Computed values

PBEsol ΔSCF on r2SCAN+rVV10 geometries predicts that a surface Hf atom (bonded to 4 O and 2 F, and to N of the adsorbate; 1.0 Å below the adsorbate-free surface's top heavy atom) beside intact adsorbed aniline on fluorinated monoclinic HfO2(001), with 7.6 bridging F per nm² (coverage 0.95 per nm²) (remark: its lab check passed, but had no case like this; one of several forms of this termination; the surface is metastable, as it has a lower form; its calibration, in a metal, may not carry over; less sure for a transition metal in a compound) has a Hf 4f7/2 binding energy (referenced to the vacuum level of the adsorbate-free surface, calibrated to one measured line) of 22.11 eV. PBEsol ΔSCF on r2SCAN+rVV10 geometries gives a Hf atom (bonded to 4 F, and to 3 N of the surface) of intact adsorbed HfF4 on TiN(111) with a full NH adlayer extending the nitrogen sublattice (adsorbed at an areal density of 1.08/nm²) (remark: its lab check passed, but had no case like this; an idealized termination; its calibration, in a metal, may not carry over; less sure for a transition metal in a compound) a Hf 4f7/2 core-level binding energy relative to EF (calibrated against one experimental peak) of 15.98 eV.